Simulation summary

formula & system & method & remark & lower bound on the orders of magnitude by which uptake is faster on Mo(110) than on Ta$_{2}$O$_{5}$ at 250 °C & lower bound on the orders of magnitude by which uptake is faster on Mo(110) than on Ta$_{2}$O$_{5}$ at 400 °C & upper limit of log10(R_Mo(110)/R_Ta$_{2}$O$_{5}$) for uptake at 250 °C & upper limit of log10(R_Mo(110)/R_Ta$_{2}$O$_{5}$) for uptake at 400 °C \\
\hline
bare Mo(110) versus amorphous Ta2O5 with 4.7 OH per nm² & initial uptake of MoCl5 after the inhibitor ethanol (100 Pa; a full layer wherever it stays), precursor at 10 Pa & transition-state theory on r2SCAN+rVV10 (no better than guessing on published processes) & this method missed its lab check on sticking probabilities; first steps on ideal surfaces, not a film's selectivity; one patch of a glass that a learned potential made; the limits are for a further step that takes 1 s or no time; the slab has a lower form; this approach missed its lab check on selectivity; uptake on Mo(110) is rough; uptake on Ta2O5 is rough & 2.2 & 2.6 & 15.0 & 15.5 \\